Calculated properties

## CuInGeSe₄ (I-4)
r2SCAN results
density: 5.39 g/cm³
energy above competing phases: -2 meV/atom
cohesive energy: 3.35 eV/atom

## LuOI (R-3m)
r²SCAN+rVV10 results
density: 7.92 g/cm³
energy above competing phases: 67 meV/atom
cohesive energy: 5.85 eV/atom

## KAsH2 (C2)
r2SCAN results
density: 2.27 g/cm³
energy above competing phases: -5 meV/atom
cohesive energy: 2.40 eV/atom

## In2Sn17 (C2)
r2SCAN results
density: 5.35 g/cm³
energy above competing phases: 65 meV/atom

## LiNbO3-type MgTiO₃ (R3c)
r2SCAN results
density: 3.92 g/cm³
energy above competing phases: 21 meV/atom
cohesive energy: 6.20 eV/atom
experiment: MgTiO3 (R-3): density 3.85 g/cm³

## Th3TlN (Pm-3m)
r2SCAN results
density: 12.09 g/cm³
energy above competing phases: 38 meV/atom
cohesive energy: 5.69 eV/atom
states at Fermi level: 0.86 per eV per atom

## TiTaN₃ (R3c)
r2SCAN results
density: 8.17 g/cm³
cohesive energy: 6.74 eV/atom

## SnTa₂Se₄ (R3m)
PBE results
density: 7.91 g/cm³
energy above competing phases: 18 meV/atom
cohesive energy: 4.99 eV/atom
states at Fermi level: 0.68 per eV per atom

## NaLaCu2Sb2 (P-3m1)
r2SCAN results
density: 6.11 g/cm³
cohesive energy: 3.64 eV/atom
states at Fermi level: 0.111 per eV per atom

## CsHg2ScCl6 (C2/m)
r²SCAN+rVV10 results
density: 4.90 g/cm³
cohesive energy: 3.20 eV/atom

## Li2Rh3B2 (Pbam)
r²SCAN+rVV10 results
density: 7.49 g/cm³
energy above competing phases: -95 meV/atom
cohesive energy: 5.27 eV/atom
states at Fermi level: 0.17 per eV per atom

## Cs₃VSe₄ (I-43m)
r²SCAN+rVV10 results
density: 4.15 g/cm³
energy above competing phases: 78 meV/atom
cohesive energy: 3.51 eV/atom

## Sc₅Al₃ (P6₃/mcm)
r2SCAN results
density: 2.89 g/cm³
energy above competing phases: 66 meV/atom
cohesive energy: 4.20 eV/atom
states at Fermi level: 1.23 per eV per atom

## Li₂GeTeO₆ (R3)
vdW-DF-cx results
density: 4.90 g/cm³
energy above competing phases: -25 meV/atom

## CdAs₂ (I4₁22)
r²SCAN+D4 results
density: 5.81 g/cm³
energy above competing phases: -26 meV/atom
experiment: density 5.88 g/cm³ (tetragonal)

## PbBeF₄ (Pnma)
r2SCAN results
density: 6.38 g/cm³
energy above competing phases: -32 meV/atom
cohesive energy: 4.73 eV/atom

## HCl (P6₃/m)
r²SCAN+rVV10 results
density: 1.61 g/cm³
energy above competing phases: 18 meV/atom
cohesive energy: 2.44 eV/atom
experiment: HCl (cubic, Fm-3m): density 1.469 g/cm³ (107 K)

## Cs₄HgP₂ (R-3m)
r2SCAN results
density: 4.16 g/cm³
energy above competing phases: -75 meV/atom
cohesive energy: 1.91 eV/atom

## Li₂BaAs₂ (I4/mmm)
r2SCAN results
density: 4.53 g/cm³
energy above competing phases: -29 meV/atom
cohesive energy: 3.22 eV/atom

## NaSb(BO₃)₂ (R-3)
r2SCAN results
density: 4.07 g/cm³
energy above competing phases: -33 meV/atom
cohesive energy: 5.51 eV/atom

## TaPt₃ (Pmmn)
r²SCAN+rVV10 results
density: 20.60 g/cm³
energy above competing phases: -93 meV/atom
cohesive energy: 7.45 eV/atom
states at Fermi level: 0.50 per eV per atom

## Na3LuF6 (Ia-3)
r2SCAN results
density: 4.08 g/cm³
energy above competing phases: 34 meV/atom
cohesive energy: 4.80 eV/atom

## VSbO4 (C2/c)
r²SCAN+rVV10 results
density: 5.12 g/cm³
energy above competing phases: 87 meV/atom
cohesive energy: 5.24 eV/atom
experiment: VSbO4 (P42/mnm): density 5980 kg/m³

## AcBO₃ (P2₁/m)
r2SCAN results
density: 6.78 g/cm³
energy above competing phases: 16 meV/atom
cohesive energy: 7.00 eV/atom

## NaLaSe₂ (R-3m)
r2SCAN results
density: 4.64 g/cm³
energy above competing phases: -61 meV/atom
cohesive energy: 4.54 eV/atom

## PdPtGe₂Se₂ (P2₁)
LDA results
density: 9.39 g/cm³

## NaScO₂ (Fddd)
r2SCAN results
density: 3.65 g/cm³
energy above competing phases: 27 meV/atom
cohesive energy: 5.78 eV/atom

## TlBO₂ (P2₁)
r²SCAN+rVV10 results
density: 6.32 g/cm³
energy above competing phases: 52 meV/atom
cohesive energy: 5.52 eV/atom

## K₂Bi₂Ta₂WO₁₂ (Aea2)
r2SCAN results
density: 8.01 g/cm³
energy above competing phases: 32 meV/atom
cohesive energy: 5.74 eV/atom

## YPaO₄ (I4₁/amd)
r2SCAN results
density: 8.26 g/cm³
energy above competing phases: -156 meV/atom
cohesive energy: 7.66 eV/atom

## barium monoferrite (BaFe₂S₄)
r²SCAN+rVV10 results
density: 4.02 g/cm³
cohesive energy: 4.65 eV/atom

## PtIr2(NH3)10Cl10 (C2/m)
r²SCAN+D4 results
density: 3.19 g/cm³
energy above competing phases: 21 meV/atom